Simulation summary

[GGA-PBEsol] Au6Ag5In (Immm) (remark: without LO-TO splitting): ω_max(Γ) = 160 cm⁻¹
[PET-MAD-S 1.6 (machine-learned potential)] Nb2Sn3Pb (Fdd2): mean atomic volume = 22.9 Å3/atom
[GGA-PBEsol] YbCeSe3 (Cmcm), (1 0 0) slab, film thickness 8.0 Å: E_vac − E_VBM = 4.75 eV
[GGA-PBEsol] RhCoNiAl3 (P3m1): electronic density of states near the Fermi level (within about 0.2 eV) = 0.619 states/eV per atom, degree of spin polarisation around EF = -3.38 %, maximum atom-resolved spin moment = 0.389 μ_B
[LDA] V9Te5Se3 (P1) (remark: doubtful: it includes the strain energy of another functional's geometry): formation energy per atom = -0.43 eV atom⁻¹
[r²SCAN] Pb2CdSnTe4 (R3m): unit-cell edge length a = 4.517 Å, c-axis length = 44.08 Å
[vdW-DF-C09] CaLaCuTe3 (Cmcm): calculated largest gap near EF = 0.721 eV, calculated highest occupied to lowest unoccupied eigenvalue gap = 0.721 eV
[r2SCAN+rVV10] In3Al2PSb4 (R3m), point defect Sn_{Sb} (site 2 of 4), 1 out of 16 (remark: doubtful: the moment doesn't fit the electron count, so bands are partly filled on this k-mesh): total magnetic moment per cell = 0.556 μ_B, maximum atom-resolved spin moment = 0.103 μ_B
[r2SCAN+D4] In7N6As (P1), point defect V_{In}⁰ (site 1 of 7), periodic cell with 28 atoms: electronic density of states near the Fermi level (within about 0.4 eV) = 0.095 states/eV per atom
[sX-LDA] Cd2SeTe (P4/nmm), (1 0 0) slab, film thickness 4.2 Å (remark: doubtful: this k-mesh is coarse for a metal): EA = 4.23 eV
[r²SCAN] cubic Zn3N2, point defect In_{Zn}, 1 out of 24: unit-cell edge length a = 9.793 Å, average bond length at the dopant site (4 nearest neighbors) = 2.188 Å, ΔV/V (per-atom volumes) = 2.396 %
[r2SCAN+rVV10] Ta2MoSe4Te2 (P3m1), point defect Ta_{Mo}⁰, periodic cell with 36 atoms: average outward breathing displacement of the defect's nearest neighbours = 0.059 Å, largest displacement of a host atom = 0.125 Å
[r²SCAN] WC-type NbN, point defect Y_{Nb}, 1 out of 18: energy of substitution = 1.35 eV
[vdW-DF3-opt2] NaTl2AlF6 (Fm-3m), (1 1 0) slab, film thickness 8.8 Å: EA = 3.07 eV
[r2SCAN+D3(BJ)] Ta6TeS3 (Amm2) (remark: doubtful): Ta3Te2–Ta3S2 mixing energy (I4/mmm endmembers as reference) = -1.979 meV atom⁻¹
[optB88-vdW] Rb2NaTlF6 (Fm-3m), point defect In_{Tl}, 1 out of 4 (remark: doubtful: it includes the strain energy of another functional's geometry): energy of substitution = -3.08 eV